DFT results

| compound | case | method | remark | shortest bond from adsorbate Al to surface Mo [Å] |
|---|---|---|---|---|
| AlH3(NMe3) adsorbed on bare Mo(110) | molecular adsorption, coverage 0.89 nm⁻² | rev-vdW-DF2 | at best metastable, as a reacted form is lower in r2SCAN+rVV10 | 2.59 |